Calculated properties

Compound & Case & Method & Remark & Shortest lattice parameter of the pseudocubic cell [Å] & Second-longest pseudocubic lattice parameter [Å] & Longest pseudocubic axis [Å] \\
\hline
non-polar orthorhombic Hf$_{0.5}$Zr$_{0.5}$O$_{2}$ (space group Pbcn) doped with 6.25 cat.% Ti & clamped to the polar phase's (001) plane at -3% biaxial strain, in its own lowest orientation, one quasi-random Hf15Zr15Ti2O64 cell & r²SCAN & not checked against measurements & 4.880 & 5.107 & 5.787 \\
orthorhombic antipolar HfO$_{2}$ (space group No. 61, Pbca) containing cerium on 6.25% of its cation sites & clamped to the polar phase's (111) plane at +2% biaxial strain, in its own lowest orientation, one quasi-random Hf30Ce2O64 cell & r2SCAN+rVV10 & not checked against measurements & 5.078 & 5.110 & 5.281 \\
orthorhombic antipolar HfO$_{2}$ (space group No. 61, Pbca) containing silicon on 6.25% of its cation sites & clamped to the polar phase's (001) plane at 0% biaxial strain, in its own lowest orientation, one quasi-random Hf30Si2O64 cell & GGA-PBEsol & not checked against measurements & 4.988 & 5.006 & 5.265 \\
HfO$_{2}$:Mg (Pca2₁, 3.12% cation-site substitution, 1.56% of O sites vacant for charge balance) & clamped to the polar phase's (111) plane at -1% biaxial strain, in its own lowest orientation, one quasi-random Hf31MgO63 cell & GGA-PBEsol & not checked against measurements & 5.004 & 5.035 & 5.199 \\
t-phase HfO$_{2}$ (P42/nmc) with 3.12% Be (cation-site basis) and 1.56% compensating O vacancies (O-site basis) & clamped to the polar phase's (001) plane at 0% biaxial strain, in its own lowest orientation, one quasi-random Hf31BeO63 cell & r²SCAN & not checked against measurements; the tetragonal cell is distorted, and is tetragonal only on average & 5.045 & 5.059 & 5.248 \\
polar orthorhombic (Pca21) ZrO$_{2}$ with Ge on 6.25% of the cation sites & clamped to the polar phase's (001) plane at -3% biaxial strain, in its own lowest orientation, one quasi-random Zr30Ge2O64 cell & r2SCAN+rVV10 & not checked against measurements & 4.891 & 5.137 & 5.341 \\
tetragonal (P42/nmc) ZrO$_{2}$ doped with 6.25 at.% Ce (cation basis) & clamped to the polar phase's (111) plane at -1% biaxial strain, in its own lowest orientation, one quasi-random Zr30Ce2O64 cell & DFT-LDA & not checked against measurements & 5.040 & 5.046 & 5.131 \\
monoclinic (P21/c) HfO$_{2}$ with La on 6.25% and Ce on 3.12% of cation sites and compensating vacancies on 1.56% of O sites & stress-free, one quasi-random Hf29La2CeO63 cell & HSE & not checked against measurements & 5.169 & 5.219 & 5.327 \\